First-principles data

Calculations on Na2PtO3 (space group Fddd) with DFT-r2SCAN yield an energy separation between the two highest valence bands of 0.05 eV. Calculations on AgAlSnS4 (space group I-4) with DFT-r2SCAN yield an energy separation between the two highest valence bands of 0.19 eV. With r2SCAN+rVV10, we obtain for Ba2ZnSi2S7 (space group C2/c) an energy separation between the two highest valence bands of 0.02 eV. With DFT-r2SCAN, we obtain for BiCd2O2(AsO4) (space group Cmc21) an energy separation between the two highest valence bands of 0.00 eV. With r2SCAN+rVV10, we obtain for MoH2Br8 (space group C2/m) an energy separation between the two highest valence bands of 0.00 eV. With DFT-r2SCAN, we obtain for antiperovskite Ca3PbO (space group Pm-3m) an energy separation between the two highest valence bands of 0.00 eV. With r2SCAN+rVV10, we obtain for YAlSe3 (space group Cm) an energy separation between the two highest valence bands of 0.04 eV. With r2SCAN+rVV10, we obtain for C22H22N4 (space group P-1) an energy separation between the two highest valence bands of 0.00 eV. With r2SCAN+rVV10, we obtain for Ba2ScPaS6 (space group P21/c) an energy separation between the two highest valence bands of 0.00 eV. Calculations on RbKNaBi (space group P63mc) with r2SCAN+rVV10 yield an energy separation between the two highest valence bands of 0.00 eV. With r2SCAN+rVV10, we obtain for Sn2GeS4 (space group P21/m) an energy separation between the two highest valence bands of 0.33 eV. Calculations on aluminum selenide (Al2Se3) (space group Cc) with r2SCAN+rVV10 yield an energy separation between the two highest valence bands of 0.16 eV. With r2SCAN+rVV10, we obtain for Rb3K5Br8 (space group R-3m) an energy separation between the two highest valence bands of 0.00 eV. With DFT-r2SCAN, we obtain for K2VPN4 (space group I-4) an energy separation between the two highest valence bands of 0.00 eV. Calculations on BaHfGeO5 (space group C2/c) with DFT-r2SCAN yield an energy separation between the two highest valence bands of 0.03 eV. Calculations on Ag2HgGeTe2Se2 (space group C2) with r2SCAN+rVV10 yield an energy separation between the two highest valence bands of 0.04 eV.